Compound  Case  Theory  Remark  Indium-115 quadrupolar coupling C_Q [MHz]
amorphous InGaZnO4  In atom (bonded to 5 O; 3.81 Å from the defect) at an O vacancy holding one H (charge -1; as H on metal; the missing O was bonded to 1 In, 1 Ga and 1 Zn; nearest metals In at 1.5 Å, Ga at 1.6 Å, Ga at 2.6 Å, Ga at 3.5 Å and Ga at 3.6 Å)  HSE06 on r2SCAN geometries  such values missed their lab check, which had only other elements; a learned potential made the glass; the structure isn't a minimum in HSE06; metals trap two of the electrons, and in HSE06 such forms are almost never as stable as charge +1  288